Simulation summary

Calculations on ScAl2GaN4 in R-3m with PET-OMat-S (machine-learned potential) yield a bulk modulus K of 219 GPa. With MACE-MPA-0 (machine-learned potential), we obtain for TiMo in Pm-3m a bulk modulus K of 127 GPa.